First-principles data

wurtzite GaN co-doped with Sr (25% of cation sites) and Ge (25% of cation sites) (stress-free, one quasi-random Ga24Sr12Ge12N48 cell) was studied in r2SCAN+rVV10, where its mean Bader charge on Ga atoms equals 1.62 e, its mean Bader charge on Sr atoms equals 1.46 e, its mean Bader charge on Ge atoms equals 1.99 e and its mean Bader charge on N atoms equals -1.67 e.